DFT results

Calculations on wurtzite GaN with Fe on 4.17% of the cation sites (stress-free, one quasi-random Ga46Fe2N48 cell, single domain) with GGA-PBEsol (remark: not checked against measurements) yield a piezoelectric tensor component e33 of 0.74 C m⁻², a piezoelectric tensor component e31 of -0.42 C m⁻², a piezoelectric tensor component e15 of -0.28 C m⁻² and an e31,eff of a substrate-clamped thin film of -0.61 C m⁻².
Calculations on a lone Ni adatom on otherwise adsorbate-free α-Al2O3(0001) with GGA-PBEsol (remark: the same calculation in r2SCAN+rVV10 missed its lab check on barriers; functionals disagree on its spin) yield an Ea for hopping along the fast-diffusion direction of 0.389 eV.
With PBEsol ΔSCF on r2SCAN+rVV10 geometries, we obtain for an O atom (in C7H9O2Si; bonded to C and Si; accepting an H bond from O) of the adsorbed product of the step O-SiPh(OMe)2* + H2O → O-SiPh(OH)(OMe)* + MeOH (earlier: SiPh(OMe)3 binds at O-H and loses OMe as MeOH) on α-cristobalite SiO2(101) with 4.9 single silanols per nm² (coverage 0.61 per nm²) (remark: not checked against measurements; the product may have lower forms) a core-level O 1s binding-energy shift (relative to O bonded to C and Si in gaseous SiPh(OMe)3) of 0.17 eV.
Calculations on gas-phase ligand exchange between WCl6 and Al(N(CH3)2)3 to form W(N(CH3)2)Cl5 and Al(N(CH3)2)2Cl with transition-state theory with Eckart tunneling on PW6B95-D3(BJ)//ωB97X-D3(BJ) (ωB97X-V for some structures) (remark: not checked against measurements) yield a log10 rate constant (cm3 molecule-1 s-1, 100 °C, high-P limit) of -14.1, a log10 rate constant (cm3 molecule-1 s-1, 200 °C, high-P limit) of -14.3, a log10 rate constant (cm3 molecule-1 s-1, 300 °C, high-P limit) of -14.4 and a log10 rate constant (cm3 molecule-1 s-1, 400 °C, high-P limit) of -14.5.
With r²SCAN, we obtain for a Ga atom (bonded to 4 O; 2.60 Å from the defect) at an O vacancy holding one H (charge -1; as H on metal; the missing O was bonded to 3 Ga; nearest metals Ga at 1.5 Å, Ga at 1.7 Å, Ga at 2.1 Å, Zn at 3.6 Å and Ga at 3.6 Å) in amorphous Ga-Zn-O with Ga:Zn = 2:1 (remark: such values missed their lab check; a learned potential made the glass; metals trap two of the electrons) a ⁷¹Ga C_Q of 14.3 MHz and an asymmetry parameter of the nuclear quadrupole interaction of 0.88.
With PBE0-D3(BJ) on r2SCAN+rVV10 geometries, we obtain for the reaction Si-CH3 + CH3OH → Si-OCH3 + CH4 of one molecule with one Si-CH3 bond in porous methylated silica glass (SiCOH) containing two CH3 groups per three Si (modeled by Si27C18O45H54) (one site picked for a low-lying product, d(Si–C) = 1.85 Å, attacked Si bound to 3 O + 1 C, leaving C to 3 H + 1 Si, ∠Si–C–X = 111°, 111°, 112°) (remark: the glass is a bond-switching model) a calculated zone-centre energy gap of the cell prior to the molecule's arrival of 7.77 eV, a calculated supercell band gap at Γ with the unreacted molecule nearby of 7.01 eV, a calculated Eg(Γ) at the transition state of 6.68 eV and a calculated HOMO–LUMO gap of the product cell at Γ of 7.47 eV.
With GGA-PBEsol, we obtain for Ge diffusion along the [1-100] symmetric tilt boundary with a (11-21) boundary plane in hcp Ru (remark: the same calculation in r2SCAN missed its lab check) a solute segregation energy from the preferred site in bulk ruthenium (negative for binding) of -0.73 eV.
With r2SCAN+rVV10, we obtain for an MFM capacitor at V = 0 (film: Pca21 HfO2 (001), both electrodes: W (110)) (10 cation layers in the film, W (bcc, Im-3m) strained to the film's in-plane lattice, sharp-interface monodomain model, P defined with respect to cubic fluorite) (remark: not checked against measurements) a minimum principal strain of the electrode matched to the film (tensile positive) of -0.1 % and a highest eigenvalue of the in-plane strain tensor of the electrode matched to the film (tension positive) of 1.7 %.
Calculations on the elementary step Al(CH3)3* → Al(CH3)2* + CH3* on NiAl(110) (Al/Ni termination) precovered with 3.2 CH2CHCH2 per nm² (lateral cell area: 0.94 nm²) with harmonic transition-state theory on optB88-vdW//rev-vdW-DF2 (remark: the same calculation in rev-vdW-DF2 missed its lab check on clean surfaces' barriers; the saddle has no imaginary mode on a rigid slab) yield a 300 °C reverse rate constant per site at unit coverages, log10(k/s⁻¹) of 6.6.
Calculations on the reaction MoH2Cp2* → MoHCp2* + H* on Mo(110) precovered with 6.8 O per nm² (lateral cell area: 1.75 nm²) with harmonic transition-state theory on rev-vdW-DF2 (remark: this method missed its lab check on clean surfaces' barriers; may be too fast, as any rise to the separated fragments isn't counted) yield a decadic logarithm of the reactive sticking coefficient at 300 °C in the absence of blocking by the layer of 0.0.
Calculations on the reaction Si2H6(g) → SiH3* + SiH3* (dissociative adsorption; SiH3 goes to the Ga atom and SiH3 to the As atom) at two bonded surface atoms (bare Ga and bare As) on (2×2) reconstruction of clean GaAs(111)A (lateral cell area of 1.66 nm²) with transition-state theory on HSE06-D3(BJ)//r2SCAN+rVV10 (remark: r2SCAN+rVV10 missed its lab check on barriers) yield a log10 of the gas-surface reaction rate in s⁻¹ per free site at a reactant gas pressure of 1 Torr and 400 °C of -6.2, a log10 of the gas-surface reaction rate in s⁻¹ per free site at a reactant gas pressure of 1 Torr and 550 °C of -4.8, a log10 of the gas-surface reaction rate in s⁻¹ per free site at a reactant gas pressure of 1 Torr and 700 °C of -3.7, a common logarithm of the rate constant in s⁻¹ for the adsorbed reactant to cross the barrier at 400 °C of 0.1, a common logarithm of the rate constant in s⁻¹ for the adsorbed reactant to cross the barrier at 550 °C of 2.2 and a common logarithm of the rate constant in s⁻¹ for the adsorbed reactant to cross the barrier at 700 °C of 3.7.
With ωB97M-V//r2SCAN+rVV10, we obtain for the ligand transfer F* + SiCl3(CH3) → Cl* + SiFCl2(CH3), which hands Cl to a top Hf atom (originally bonded to 6 F) on HfF4(100) facet (A = 1.52 nm² per surface cell) (remark: not checked against measurements) an adsorption energy E_ads prior to reaction, with negative values for exothermic adsorption of -0.79 eV, a net reaction energy including product desorption, relative to the separated reactants of -0.28 eV, a reaction energy with products still adsorbed, relative to the separated reactants of -0.88 eV and a product desorption energy of 0.60 eV.